* hexagonal zirconium boride (ZrB2) (P6/mmm, hexagonal), interstitial indium: optB86b-vdW on r2SCAN geometries (remark: not checked against measurements; may not be converged with the cell's size; it pushes an atom of B off its site) heat of solution of In from bulk indium 11.31 eV
* orthorhombic dinickel silicide (Ni2Si) (Pnma, orthorhombic), substitutional cadmium impurity at the silicon site: RPBE on r2SCAN geometries (remark: not checked against measurements) dissolution energy of Cd with elemental bulk Cd and Si as reference states 2.10 eV
* orthorhombic titanium disilicide (TiSi2) (Fddd, orthorhombic), interstitial chromium: PBEsol on r2SCAN geometries (remark: not checked against measurements) heat of solution of Cr from bulk chromium 2.82 eV
* Ga2O3 glass, one Ne atom, energetically preferred site in one glass model, centered 2.28 Å from the nearest atom of the unperturbed network, closest approach Ne–O at 2.46 Å: r2SCAN+rVV10 (remark: not checked against measurements; a learned potential made the glass; bonds of the glass change) solution energy E_sol (gas-phase reference, negative = bound) 0.35 eV, change in zero-point energy on dissolution 0.03 eV
* hexagonal niobium(III) nitride (NbN) (P-6m2, hexagonal), substitutional calcium impurity at the niobium site, rich limits from the elemental reference phases or the onset of spontaneous vacancy formation, neglecting secondary compound phases: optB86b-vdW on r2SCAN geometries (remark: not checked against measurements; a structure wasn't relaxed in its final electronic state) heat of solution of bulk calcium at the Nb-rich limit 2.35 eV, heat of solution of bulk calcium at the N-rich limit -0.32 eV
* cubic scandium trialuminide (Al3Sc) (Pm-3m, cubic), substitutional antimony impurity at the scandium site: optB86b-vdW on r2SCAN geometries (remark: not checked against measurements) dissolution energy of Sb with elemental bulk Sb and Sc as reference states 4.14 eV
* hexagonal titanium diboride (TiB2) (P6/mmm, hexagonal), substitutional vanadium impurity at the titanium site, rich limits from the elemental reference phases or the onset of spontaneous vacancy formation, neglecting secondary compound phases: r²SCAN (remark: not checked against measurements; may not be converged with the cell's size) heat of solution of bulk vanadium at the Ti-rich limit 1.10 eV, heat of solution of bulk vanadium at the B-rich limit -2.26 eV
* hexagonal tantalum disilicide (TaSi2) (P6222, hexagonal), interstitial palladium: PBEsol on r2SCAN geometries (remark: not checked against measurements) heat of solution of Pd from bulk palladium 3.03 eV
* cubic ruthenium monosilicide (RuSi) (Pm-3m, cubic), interstitial germanium: RPBE on r2SCAN geometries (remark: not checked against measurements; it pushes an atom of Si off its site) heat of solution of Ge from bulk germanium 6.90 eV
* rhodium interstitial in amorphous As2Se3, charge +2, Fermi level at the gap centre, ⟨lowest-energy site⟩ averaged over the simulation cells: r²SCAN (remark: not checked against measurements; a learned potential made the glass; the guest binds to a flaw of the glass in some cells; charge or spin leaves the guest in some cells) insertion energy relative to bulk Rh 0.42 eV, solution energy with a gas-phase Rh atom as reference -4.99 eV
* RuAl (Pm-3m), La on Al's site: RPBE on r2SCAN geometries (remark: not checked against measurements) dissolution energy of La with elemental bulk La and Al as reference states 2.88 eV
* an extra W atom in amorphous GeSe, charge +1, Fermi level at mid-gap, mean over cells' lowest sites: HSE06 on r2SCAN geometries (remark: not checked against measurements; a learned potential made the glass) solution energy with a gas-phase W atom as reference -6.44 eV
* cubic cobalt disilicide (CoSi2) (Fm-3m, cubic), interstitial rhodium: optB86b-vdW on r2SCAN geometries (remark: not checked against measurements; it pushes an atom of Co off its site) heat of solution of Rh from bulk rhodium -0.58 eV
* molybdenum interstitial in amorphous SrTiO3, charge +5, Fermi level at the gap centre, ⟨lowest-energy site⟩ averaged over the simulation cells: r²SCAN (remark: not checked against measurements; a learned potential made the glass) insertion energy relative to bulk Mo -0.74 eV, solution energy with a gas-phase Mo atom as reference -6.35 eV
* cubic Os-Al compound OsAl (Pm-3m, cubic), phosphorus trapped by the aluminum vacancy, P coordinated by 8 Os and 6 Al, vacancy formation energy included, P referenced to P2 gas and removed Al to elemental Al: RPBE on rescaled r2SCAN geometries (remark: not checked against measurements) solution energy without ZPE correction -0.28 eV, E_sol incl. r2SCAN ZPE -0.26 eV
* ZrC (Fm-3m), interstitial F, most stable site, F taken from HF with release of H2: r2SCAN+rVV10 on rescaled r2SCAN geometries (remark: not checked against measurements) solution energy without ZPE correction 1.89 eV, E_sol incl. r2SCAN ZPE 1.83 eV
* NbAl3 (I4/mmm), Pd on Al's site, the lowest of the inequivalent sites: optB86b-vdW on r2SCAN geometries (remark: not checked against measurements) dissolution energy of Pd with elemental bulk Pd and Al as reference states -0.22 eV
* hexagonal tungsten monocarbide (WC) (P-6m2, hexagonal), substitutional zinc impurity at the carbon site: RPBE on r2SCAN geometries (remark: not checked against measurements) solution energy of Zn relative to bulk Zn and diamond 6.76 eV
* tetragonal moly disilicide (MoSi2) (I4/mmm, tetragonal), boron trapped by the molybdenum vacancy, B adjacent to 4 Si and 3 Mo, including the cost of creating the vacancy, alpha-rhombohedral boron as B source, elemental reservoir for the removed Mo: r²SCAN (remark: not checked against measurements; vacancy energies converge slowly with the cell's size in this crystal) solution energy without ZPE correction 5.42 eV
* iron interstitial in amorphous HfO2, charge +1, Fermi level at the gap centre, ⟨lowest-energy site⟩ averaged over the simulation cells: DD-PBE0 on r2SCAN geometries (remark: not checked against measurements; a learned potential made the glass; the glass settled further in some cells) solution energy with a gas-phase Fe atom as reference -2.96 eV
* Ti2CN (I41/amd), Mn on Ti's site, an ordered alloy: PBEsol on r2SCAN geometries (remark: not checked against measurements) dissolution energy of Mn with elemental bulk Mn and Ti as reference states 3.33 eV
* TiSi2O6 glass, one HCl molecule, energetically preferred site in one glass model, centered 2.75 Å from the nearest atom of the unperturbed network, closest approach H–O at 1.65 Å: r2SCAN on r2SCAN+rVV10 geometries (remark: not checked against measurements; a learned potential made the glass; bonds of the glass change; for the intact gas, which may also react with the glass) solution energy E_sol (gas-phase reference, negative = bound) -0.25 eV
* orthorhombic molybdenum mononitride (MoN) (Pnma, orthorhombic), chlorine trapped by the molybdenum vacancy, Cl at Mo vacancy, 5 Mo and 6 N neighbours, host N displaced off lattice sites, vacancy formation included, Cl from HCl releasing H2, elemental Mo reference: r2SCAN+rVV10 on rescaled r2SCAN geometries (remark: not checked against measurements; the defect's cell may have distorted, which slightly raises its energy) solution energy without ZPE correction 5.65 eV, E_sol incl. r2SCAN ZPE 5.67 eV
* interstitial Mo atom in amorphous hydrogenated silicon carbonitride, a-SiCN:H, containing 21 at.% H, charge +3, Fermi level at the gap centre, ⟨lowest-energy site⟩ averaged over the simulation cells: HSE06 on r2SCAN geometries (remark: not checked against measurements; the glass is a bond-switching model; the guest binds to a flaw of the glass in some cells; the glass settled further in some cells) solution energy with a gas-phase Mo atom as reference -1.17 eV